Calculations on a Zn atom (bonded to 4 O; 3.59 Å from the defect) at an O vacancy holding one H (charge -1; as H on metal; the missing O was bonded to 2 Ga and 1 Zn; nearest metals Zn at 1.7 Å, Ga at 1.7 Å, Ga at 2.1 Å, Zn at 3.4 Å and Ga at 3.5 Å) in Ga-Zn-O in the amorphous phase (Ga:Zn at. ratio 1:1) with HSE06 on r2SCAN geometries (remark: such values missed their lab check; a learned potential made the glass; metals trap two of the electrons) yield a quadrupole coupling C_Q of ⁶⁷Zn of 34.1 MHz. With rev-vdW-DF2, we obtain for inward diffusion of S at the Si-terminated tetragonal WSi2(112) surface (1.2 S atoms/nm², from its most stable site up to 2.15 Å deep to that 2.15 to 4.3 Å deep) (remark: not checked against measurements; metastable, as a structure with a displaced host atom lies over 1 eV lower; a lower route may have been missed; the saddle leads to a state with a displaced host atom; not the effective barrier, as the route passes a lower minimum that would trap the atom) an energy of the saddle point relative to the starting site (without zero-point energy) of 2.21 eV. With r2SCAN+rVV10, we obtain for the short-circuited TiN(111)/Pca2_1-ZrO2(001)/TiN(111) heterostructure with each electrode terminated by its Ti plane (8 cation planes thick, rock-salt TiN strained to fit the film, abrupt single-domain model, polarization counted from cubic fluorite, with 1/2 O added and 1/2 H added for each outermost cation at its top interface, polarized toward the top interface, planes counted from the interface that the polarization points away from) (remark: not checked against measurements) an out-of-plane polar cation-anion offset in cation plane 2 of 0.26 Å, an out-of-plane polar cation-anion offset in cation plane 3 of 0.27 Å, an out-of-plane polar cation-anion offset in cation plane 4 of 0.28 Å, an out-of-plane polar cation-anion offset in cation plane 5 of 0.28 Å, an out-of-plane polar cation-anion offset in cation plane 6 of 0.28 Å and an out-of-plane polar cation-anion offset in cation plane 7 of 0.28 Å. With r2SCAN on HSE06 geometries, we obtain for the Sr–N complex (Sr(Hf)–N(O)) in ordered Hf0.5Zr0.5O2 (Pc) (polar orthorhombic phase, Hf and Zr in alternate (001) planes, charge +2, spin 1/2, on the O site with 2 Hf and 1 Zr at a mean 2.11 Å, about C1 symmetry, nucleus: Sr with 7 O at 2.26 to 2.79 Å and 1 N at 2.53 Å, part of the defect, 2.53 Å from the atom with the most spin) (remark: the isotropic part lacks core polarization) an isotropic ⁸⁷Sr hyperfine coupling a of 1.41 MHz and an axial ⁸⁷Sr hyperfine coupling b (A∥ = a + 2b) of -0.58 MHz. Calculations on the cleavage of the Ga–O bond by aqueous F⁻ in the GaCl2(H2O)-OGa(OH)2(H2O) cluster model of Ga2O3 (3 added explicit waters, c(etchant) = 1 mol/L, via initial addition of the new group to the metal) with LC-ωPBE-D3(BJ)/SMD//B3LYP-D4 (remark: this method missed its lab check; the metal has fewer neighbors than in many solids, so may react far more easily than its film; the metal may hold too few waters; ωB97M-V's barriers on metals are below measured ones; forms with a further bridge, which can be much lower, were left out) yield a Gibbs energy barrier at 25 °C (largest rise from the reactants or any minimum reached first) of 30.5 kJ/mol and a log10 of the Eyring rate per bond in s⁻¹ (25 °C, 1 mol/L of etchant) of 7.5. Calculations on a Zn atom (bonded to 4 O; 3.96 Å from the defect) at an O vacancy (charge +2; the missing O was bonded to 2 In and 1 Zn; nearest metals In at 2.4 Å, In at 2.4 Å, Zn at 2.7 Å, Zn at 3.0 Å and Zn at 3.4 Å) in amorphous In-Zn oxide (In:Zn = 1:3) with HSE06 on r2SCAN geometries (remark: such values missed their lab check; a learned potential made the glass) yield a quadrupole coupling C_Q of ⁶⁷Zn of -22.3 MHz. Calculations on the band of the antisymmetric Mo-F stretch of F bonded to Mo (mixed with the Mo-O stretch of OH bonded to Hf and Mo; one mode per cell) at the reacting site after the step O-MoF5* + H2O → O-MoF4(OH)* + HF (earlier: MoF6 binds at O-H and loses F as HF) on hydroxylated m-HfO2(-111) (2.3 terminal OH and 2.3 μ-OH per nm²) (1.3 nm² per periodic cell) with r2SCAN+rVV10 (remark: other bonds also changed, which the equation doesn't show; the product may have lower forms) yield a mean length of the stretching bonds of 1.873 Å, a Cartesian force constant between the bond's two atoms (along the bond) of 20.2 eV/Å² and a share of the named motion in the band of 67 %. With r2SCAN, we obtain for the Pt interstitial (Pt(i)) in C-type Sc2O3 (in the most stable geometry along its diffusion pathway) (remark: a rival form or path lies close; not checked against measurements) a relaxation volume (charge +2, Fermi level at the valence band top) of 14.7 Å³ and a relaxation volume (charge +2, Fermi level at the conduction band bottom) of 17.3 Å³.